Simulation summary

An In atom (bonded to 5 O; 2.83 Å from the defect) at interstitial H (charge +1; as a hydroxyl; nearest metals Ga at 2.5 Å, Zn at 2.5 Å, Zn at 2.6 Å, Zn at 2.7 Å and In at 2.8 Å) in non-crystalline In–Ga–Zn oxide with [In]:[Ga]:[Zn] = 1:1:4 was studied in r2SCAN (remark: not checked against measurements; a learned potential made the glass; without the cell's charged background, about 0.2 eV higher per unit of positive charge; with the core hole its sign may differ), where its initial-state In 1s core-level binding energy shift relative to the In average in the defect-free film equals -0.34 eV and its initial-state ΔBE(In 1s) vs. the same atom without the defect equals 0.03 eV.

Within r2SCAN, an O atom (bonded to 2 Ga and 1 Zn; 3.91 Å from the defect) at interstitial H (charge -1; as H on metal; nearest metals In at 1.9 Å, In at 2.0 Å, Zn at 3.3 Å, Zn at 3.3 Å and Ga at 3.3 Å) in amorphous InGaZnO4 (remark: such values missed their lab check; a learned potential made the glass; usually not the lowest form at this charge) is found to have a ¹⁷O C_Q of 5.65 MHz and an electric field gradient asymmetry parameter of 0.53.

Within r2SCAN with half a core hole, an O atom (of a hydroxyl; neighbours Ga at 1.87 Å (which has 4 O), Ga at 1.95 Å (5 O); H at 1.002 Å; 1.0 Å from the defect) at interstitial H (charge +1; as a hydroxyl; nearest metals Ga at 2.4 Å, Ga at 2.4 Å, Ga at 2.7 Å, Ga at 2.7 Å and Ga at 2.7 Å) in Ga2O3 with an amorphous structure (remark: such values missed their lab check; a learned potential made the glass) is found to have a chemical shift of the O K absorption edge onset vs. the same atom with the defect absent of 1.88 eV and a defect-induced shift of the same atom's O K-edge absorption centroid of 1.38 eV.

The O_N-O_i complex in β-Si3N4 (charge -3, on the N site with 3 Si at 1.73 to 1.74 Å, atom: Si with 2 O at 1.76 to 1.78 Å, 3 N at 1.84 to 2.02 Å and 1 Si at 2.34 Å, 1.3 Å from the defect) was studied in r2SCAN, where its QTAIM atomic charge of Si in the ground state equals 2.96 e and its Δq_Bader(Si) relative to the pristine bulk equals -0.12 e.

Vacancy-mediated migration of Ni in TiB2 (No. 191) (Ti-site substitutional–vacancy pair, vacancy also on the Ti site) was studied in r2SCAN (remark: this method missed its lab check; may not be converged with the cell's size; an upper bound), where its diffusion activation energy at constant vacancy concentration equals 4.67 eV.

Si(CH3)3(OC(CH3)(CHC(CH3)(O))) adsorbed on Ru(0001) was studied in rev-vdW-DF2, where its smallest bond length between C of the adsorbate and Ru of the surface equals 2.13 angstrom, its smallest bond length between O of the adsorbate and Ru of the surface equals 2.15 angstrom, its maximum C-C bond length within the adsorbate equals 1.51 angstrom, its longest intra-adsorbate C-O bond length equals 1.44 angstrom, its d(O–Si) in the adsorbate equals 1.72 angstrom and its longest intra-adsorbate Si-C bond length equals 1.87 angstrom.

the gas-phase dissociation BHF⁻ → BF + H⁻ was studied in ωB97M-V//ωB97X-D3(BJ) (remark: not checked against measurements), where its E_diss at 0 K equals 1.56 eV.

CF on clean Rh(111) (intact molecule, surface coverage 1.01 nm^-2) was studied in r2SCAN+rVV10 (remark: this method missed its lab check), where its E_ad (negative values indicate attraction to the surface) equals -5.49 eV.

Within transition-state theory on HSE06-D3(BJ)//r2SCAN+rVV10, the reaction O-H* + SiH3(NiPr2) → O-SiH3* + HNiPr2 (SiH3(NiPr2) = (diisopropylamino)silane) on methylated a-SiO2 (SiOCH model) with 2.8 Si-CH3 and 1.4 OH per nm² (1.45 nm² surface unit cell, gas-phase pressure of 10 Pa) (remark: r2SCAN+rVV10 missed its lab check on sticking probabilities; one patch of a glass that a learned potential made; the slab may have a lower form) is found to have an Arrhenius activation energy of the reaction from the adsorbed state at 250 °C of 0.36 eV, a log10 of the surface reaction rate constant relative to the adsorbed state, k in s⁻¹, T = 250 °C of 8.3, a log10 of the reverse rate constant in s⁻¹ at 250 °C of 3.5 and a log10 of the reaction probability per surface collision at 250 °C of -3.7.

Within LC-ωPBE-D3(BJ)/SMD//B3LYP-D4, the aqueous cleavage of the Ge-Ge bond of Ge(GeH3)(OH)2-GeH3 (a cluster model of germanium) by NH2O⁻ (3 further explicit waters, etchant at 1 mol/L, associative path) (remark: this method missed its lab check; the change with temperature is unreliable; ωB97M-V's barriers for Ge and SiGe are far above those from measured etch rates) is found to have a lg(k/s⁻¹) per bond from Eyring theory at 80 °C and c(etchant) = 1 mol/L of -0.4.

Within harmonic transition-state theory on optB88-vdW//rev-vdW-DF2, the reaction NH3* + Cl* → NH2* + HCl* on Al/Sc-terminated Al3Sc(111) (remark: the same calculation in rev-vdW-DF2 missed its lab check on barriers) is found to have a 200 °C forward rate constant per site at unit coverages, log10(k/s⁻¹) of -3.1, a 300 °C forward rate constant per site at unit coverages, log10(k/s⁻¹) of -0.5, a 400 °C forward rate constant per site at unit coverages, log10(k/s⁻¹) of 1.3 and a log₁₀(k_−1/s⁻¹), reverse step, per site with θ = 1 for each reacting adsorbate, T = 300 °C of 10.0.

AlTi4N3 (P63/mmc) (r2SCAN structure) was studied in HSE06 + Boltzmann transport with a constant relaxation time (remark: the same calculation in r2SCAN missed its lab check on Hall coefficients for a constant mean free path; a component's sign depends on the scattering that is assumed), where its weak-field ordinary Hall coefficient at 295 K with the magnetic field along the a axis equals -15.9 ×10⁻¹⁰ m³/C, its weak-field ordinary Hall constant at 295 K for a c-axis field (positive if hole-like) equals -4.17 ×10⁻¹⁰ m³/C and its ordinary R_H at 295 K (low-field limit, directional average, negative if electron-like) equals -12.0 ×10⁻¹⁰ m³/C.

Within r2SCAN, an O atom (bonded to 2 Ga and 1 Zn; 2.05 Å from the defect) at an O vacancy (charge +2; the missing O was bonded to 1 In, 2 Ga and 1 Zn; nearest metals Ga at 1.9 Å, Ga at 2.2 Å, Zn at 2.3 Å, In at 2.7 Å and Ga at 3.0 Å) in non-crystalline In–Ga–Zn oxide with [In]:[Ga]:[Zn] = 2:3:1 (remark: not checked against measurements; a learned potential made the glass; without the cell's charged background, about 0.2 eV higher per unit of positive charge; with the core hole its sign may differ) is found to have an initial-state O 1s core-level binding energy shift relative to the O average in the defect-free film of 0.76 eV and an initial-state ΔBE(O 1s) vs. the same atom without the defect of 0.99 eV.

A surface O atom (bonded to 3 Hf, and to Al of the adsorbate; 1.1 Å below the adsorbate-free surface's top heavy atom) beside intact adsorbed AlCl3 on hydroxylated monoclinic HfO2(-111), with 2.3 terminal OH and 2.3 bridging OH per nm² (coverage 0.76 per nm²) was studied in PBEsol ΔSCF on r2SCAN+rVV10 geometries (remark: its lab check passed, but had no case like this), where its O 1s BE (vs. E_vac of the adsorbate-free surface, one-point calibration to experiment) equals 535.43 eV and its O 1s relative binding energy (substrate line set to zero) equals 0.09 eV.

Within rev-vdW-DF2, the elementary step RuI3* → RuI2* + I* on the Ru/Si-terminated (110) surface of RuSi in the CsCl structure type (remark: this method puts whole depositions too far uphill) is found to have a reaction energy with each species adsorbed separately of 0.01 eV.

ion-pair production in the gas phase (e + Ta(GeH3)Cl4 → Ta(GeH3)Cl3⁺ + Cl⁻ + e) was studied in PBE0-D3(BJ)//ωB97X-D3(BJ) (remark: not checked against measurements), where its thermochemical threshold E_th(0 K) equals 7.44 eV.

the surface reaction TiH* → Ti* + H* on the N/Ti-terminated TiN(100) surface was studied in optB88-vdW//rev-vdW-DF2 (remark: this method puts whole depositions too far uphill), where its reaction energy with each species adsorbed separately equals 0.84 eV.

RhAl (CsCl prototype), Σ5 (310)[001] symmetric tilt GB, Cu on Rh site (1 solute atom per 0.84 nm²) was studied in PBEsol (remark: not checked against measurements), where its minimum segregation energy over all sites, relative to a substitutional site in bulk RhAl (negative if bound) equals -1.06 eV.

Within HSE06 on r2SCAN geometries, Mg interstitial at the Lomer dislocation in Si (No. 227) (Burgers vector 1/2⟨110⟩, line along ⟨110⟩, glide plane (001), core structure: 5/7 ring, one defect per 15.4 Å of line) (remark: the same calculation in r2SCAN missed its lab check; the crystal between the cell's cores is strongly sheared) is found to have a defect–dislocation interaction energy, attraction counted as positive, Fermi energy 0.23 eV above the valence band edge of 0.78 eV and a defect–dislocation interaction energy, attraction counted as positive, Fermi energy 0.93 eV above the valence band edge of 1.51 eV.

The reaction [C4H12NSi]* + Mo(C6H6)2 → [C4H12NSi]Mo(C6H6)* + C6H6 at a full inhibitor layer of bis(dimethylamino)dimethylsilane (bound by SiMe2(NMe2)2 + H* → SiC4H12N* + C2H7N; 1.8 per nm²) on non-crystalline Al2O3 with 7.2 surface OH groups per square nanometer (cell footprint 1.11 nm²) was studied in HSE06-D3(BJ)//r2SCAN+rVV10 (remark: not checked against measurements; a structure isn't fully relaxed; one patch of a glass that a learned potential made; the slab has a lower form), where its ΔE_rxn (separated reactants → separated products) equals 1.63 eV.

an isolated pair of neutral Br and Rb atoms (lowest electronic state found, relative to the separate atoms) was studied in scalar-relativistic LDA (remark: not checked against measurements), where its potential energy of interaction with the atoms 2.2 Å apart equals -1.671 eV and its potential energy of interaction with the atoms 2.4 Å apart equals -3.302 eV.

Within r2SCAN on r2SCAN+rVV10 geometries, a surface Mo atom (bonded to O and 10 Mo, and to N of the adsorbate; 1.2 Å below the adsorbate-free surface's top heavy atom) beside adsorbed atomic N on 0.5 ML O(3-fold hollow)/Mo(110)-(2×1) (adsorbed at a surface density of 0.89 × 10¹⁴ per cm²) is found to have an atoms-in-molecules (AIM) charge on Mo in the ground state of 0.64 e and a net Bader charge of the core-ionized molybdenum atom, core-hole charge included of 0.20 e.

An In atom (bonded to 5 O; to 4 O without the defect; 3.97 Å from the defect) at an O vacancy (charge +2; the missing O was bonded to 2 In and 2 Ga; nearest metals Ga at 2.2 Å, In at 2.3 Å, In at 2.5 Å, Ga at 2.8 Å and Zn at 3.3 Å) in non-crystalline In–Ga–Zn oxide with [In]:[Ga]:[Zn] = 4:1:1 was studied in LAK on r2SCAN geometries (remark: such values missed their lab check, which had only other elements; a learned potential made the glass; includes a lasting rearrangement of the glass), where its ¹¹⁵In C_Q equals -366 MHz.

the hcp-Re (21-32) twin GB was studied in PBEsol + Landauer transport (remark: the same calculation in r2SCAN missed its lab check), where its specific resistance equals 1.16 fΩ m², its mean electron reflectance equals 58.3 % and its area-normalized Landauer conductance equals 0.5045 ×10¹⁵ S/m².